## CuAg2Au3 in P4/mmm, No. 123
r2SCAN results
square root of the Fermi-surface average of v_F²: 12.81 10⁵ m/s

## Ta2B2N in P-6m2, No. 187
PBEsol results
volume per atom: 10 Å³/atom

## Ba5Nb3O11 in P4/mmm
r2SCAN results
bulk elastic modulus: 135 GPa

## YCuSeS in P3m1, No. 156
r2SCAN results
formation enthalpy: -1.5 eV atom⁻¹

## Ta3Mo5C4N4 in Pmm2, No. 25
r2SCAN results
bulk elastic modulus: 363 GPa

## LiAg3Si2O6 in Pc, No. 7
r2SCAN+rVV10 results
bulk elastic modulus: 78 GPa

## Li2Zr4N5 in P-3m1, No. 164
phonons alone in r2SCAN, at 300 K results
r2SCAN electron mean free path at 300 K: 2.6 nm

## TiSi39C40 in Pm, (001) surface
r2SCAN results
remark: may be polar
surface energy per unit area: 4.0 J/m²

## Cs2HgCd2Te3S in C2, temperature: 300
r2SCAN results
c-axis lattice thermal conductivity at 300 K from the Boltzmann transport equation with r2SCAN: 0.21 W/m-K

## PdBe2 in Fd-3m, spin-orbit: if heavy
r2SCAN with the coupling to phonons results
linear specific heat coefficient γel (r2SCAN, incl. any SOC correction): 5.24 mJ/(mol K²)

## low-temperature 2H-BaMnO3, temperature: 300
Boltzmann equation in r2SCAN results
remark: without scattering by spins
BTE-calculated mean phonon thermal conductivity κph at 300 K using the r²SCAN functional: 10.93 W/m-K
minimum over directions of the r2SCAN lattice thermal conductivity (LTC) at 300 K: 1.94 W/m-K
lattice thermal conductivity anisotropy κ_max/κ_min at 300 K (r2SCAN): 14.9

## BaNb2O4 in Pmmn
r2SCAN+rVV10 results
magnetic moment per atom: 0.0 μB/atom

## BaAl3 in Cmcm, (010) surface
r2SCAN results
surface energy per unit area: 0.8 J/m²

## ScSiTe in P-3m1, No. 164, spin-orbit: if heavy
the Boltzmann equation for a metal (r2SCAN, scaled by Ziman's formula, with PBEsol's spin-orbit correction) results
phonon contribution to the resistivity at 77 K from Ziman's formula with the r2SCAN functional and any spin-orbit coupling (SOC) correction: 6.52 μΩ-cm

## GeSiS4 in I-4, No. 82
DD-r2SCANH with spin-orbit coupling results
energy by which the lowest direct gap exceeds the band gap with the DD-r2SCANH functional: 0.23 eV

## Hf2ON2 (10-10) in P-3c1, No. 165
r2SCAN results
surface energy per unit area: 2.0 J/m²